Crystal & Symmetry & Case & Method & Remark & Result \\
\hline
MgGeN2 & P3m1 & - & RPBE & - & heat of formation -0.23 eV per atom \\
Li2Ni3Ga & R-3m & +2% biaxial strain in the (10-10) plane & DFT-PBEsol & doubtful & strain energy per atom 6.166 meV/atom \\
LuCo4B & P6/mmm & no spin & DFT-PBE & doubtful: it includes the strain energy of another functional's geometry & energy relative to the ferromagnetically initialized state 56.46 meV per Co atom \\
Hg3S2Se & P3m1 & pressure: 2 GPa & DFT-PBE & - & lowest zone-center optical phonon frequency (negative if imaginary) 17.59 cm-1 \\
TiSiO4 & P-421m & - & LAK & - & m_e* 2.45 m₀ \\
cadmium zinc sulfide CdZnS2 & P-4m2 & - & DFT-PBE & without LO-TO splitting & highest-frequency Γ mode without LO–TO splitting 292 cm-1 \\
chromium tungsten vanadium oxide CrWVO6 & P-421m & - & DFT-PBE & - & computed E_gap 0.00 eV \\
yttrium gallium aluminum nitride YGaAlN3 & P3m1 & - & DFT-PBE & - & lowest zone-center optical phonon frequency (negative if imaginary) 61.94 cm-1; ⟨ε_∞⟩ 8.420 \\